Computed values

## trigonal Ba2O9SrTi3 [P3m1, no. 156]
GGA-PBE results
V/N: 13.1 Å³/atom

## monoclinic C5HfTa2W2 [C2/m, no. 12]
revTPSS results
remark: doubtful: it includes the strain energy of another functional's geometry
enthalpy of formation: -0.49 eV per atom

## trigonal GaInSb2 [P3m1, no. 156]
PET-OMat-S (machine-learned potential) results
V/N: 33.4 Å³/atom

## orthorhombic FeMnNiPt [Pmmm, no. 47], +1.5% uniaxial strain parallel to [100]
DFT-LDA results
calculated band gap E_g: 0.00 eV

## W12TaMo [P-1]
revTPSS results
N(E) within ~0.4 eV of E_F: 0.430 states/eV per atom

## rhombohedral Cu3In2Ni3 [R-3m, no. 166]
DFT-LDA results
remark: doubtful: it includes the strain energy of another functional's geometry
enthalpy of formation: 0.02 eV per atom

## rhombohedral CdPbSe2 [R3m, no. 160]
GLLB-SC results
calculated minimum direct band gap: 2.662 eV

## monoclinic BaO6SrTi2 [Pm, no. 6]
GGA-PBE results
distance from barium to the closest atom in its first coordination shell: 2.785 angstrom
maximum distance from Ba to its first-shell neighbors: 3.024 angstrom

## trigonal HgSSeZn [P3m1, no. 156]
AM05 results
calculated band gap E_g: 0.29 eV

## cubic BiKO3 [Pm-3m, no. 221], fixed KNbO3 cell
GGA-PBE results
isotropic shear modulus μ (Hill approximation): 100.6 GPa
E_Hill: 257.9 GPa
elastic tensor component C11: 448.2 GPa
elastic tensor component C12: 71.79 GPa
elastic tensor component C44: 64.28 GPa
Hill-averaged Poisson ratio: 0.282

## Y2PCl3 [P4/mmm]
MACE-MPA-0 (machine-learned potential) results
bulk elastic modulus: 54 GPa

## AsBi2Sb3Se4Te5, 2D sheet
PBEsol+D3 results
remark: doubtful
conduction band minimum below the vacuum level: 4.24 eV

## hexagonal SZn [P63mc, no. 186], P63mc (form 1) before relaxation
r²SCAN results
calculated minimum direct band gap: 2.524 eV
observed: SZn (sphalerite, F-43m): band gap 3.6 eV

## InSbSeTe2, 2D sheet, -0.5% in-plane biaxial strain
DFT-LDA results
remark: doubtful
conduction band minimum below the vacuum level: 5.10 eV

## rhombohedral Ca2FeLaO6 [R-3, no. 148], (0001) plane strained biaxially by -1.2%
GGA-PBE results
V/N: 13.3 Å³/atom

## trigonal Al2CHf4N [P-3m1, no. 164]
DFT-LDA results
N(E) within ~0.2 eV of E_F: 0.357 states/eV per atom

## TaWSe4 [P-6m2]
optB88-vdW results
N(E) within ~0.2 eV of E_F: 0.435 states/eV per atom

## orthorhombic Ag2F7NiZn [Imma, no. 74]
PBE+U results
largest local magnetic moment (spin contribution): 1.840 μB

## tetragonal NbO8Zr3 [P-4m2, no. 115], 4.5 GPa
revPBE results
remark: doubtful
N(E) within ~0.4 eV of E_F: 0.255 states/eV per atom

## orthorhombic NiPdSi2 [Pmc21, no. 26]
GGA-PBEsol results
N(E) within ~0.2 eV of E_F: 0.277 states/eV per atom

## tetragonal C8Ta7Zr [I4/mmm, no. 139]
MACE-MPA-0 (machine-learned potential) results
V/N: 11.4 Å³/atom

## trigonal H3ISr2 [P-3m1, no. 164], -1% uniaxial strain parallel to [1-100]
r²SCAN results
orientationally averaged effective hole mass (harmonic average): 0.373 mₑ

## NbPdTaTe6, 2D sheet
GGA-PBEsol results
N(E) within ~0.2 eV of E_F: 0.247 states/eV per atom

## orthorhombic F6KMgNi [Imma, no. 74]
PBE+U results
calculated lowest unoccupied minus highest occupied band energy on the Brillouin-zone sampling grid (can exceed the band gap, 0 if smaller than 0.1 eV): 2.16 eV

## monoclinic Cu3In2O6Sc [C2/m, no. 12], -1.5% uniaxial strain parallel to [100]
GGA-PBE results
a: 11.60 angstrom
length of lattice vector b: 3.335 angstrom
lattice constant c: 9.736 angstrom
mass density: 5.596 g/cm3
mean distance to the closest neighbouring atom: 1.924 angstrom
distance from copper to the closest atom in its first coordination shell: 1.834 angstrom

## rhombohedral In2PSb [R3m, no. 160], 8 GPa
DFT-LDA results
wavenumber of the lowest-lying optical phonon at the Brillouin zone centre (negative if imaginary): 18.92 1/cm

## AgBiCr2O8 [I-4], +3.6% shear strain between [100] and [001]
GGA-PBEsol results
energy difference ΔE with respect to the unstrained lattice: 1.408 meV/atom
shearing stress: 1.023 GPa

## Mg2SiO4 [Fd-3m], -0.8% uniaxial strain along [110]
HSE06@PBE results
calculated band gap E_g: 6.94 eV
observed: unstrained Mg2SiO4 (forsterite, Pnma): band gap 8.7 eV (300 K, normal-incidence specular reflectance)

## ZrGeO4 [Cmmm]
MACE-MPA-0 (machine-learned potential) results
wavenumber of the lowest-lying optical phonon at the Brillouin zone centre (negative if imaginary): 134.6 1/cm

## Cd2ZnO3 [Immm]
GGA-PBEsol results
remark: doubtful: it includes the strain energy of another functional's geometry
enthalpy of formation: -1.24 eV per atom

## orthorhombic Al6Mo2Nb [C222, no. 21]
MACE-MPA-0 (machine-learned potential) results
V/N: 15.8 Å³/atom

## trigonal Cr2MoN4W [P3m1, no. 156]
GGA-PBE results
V/N: 9.2 Å³/atom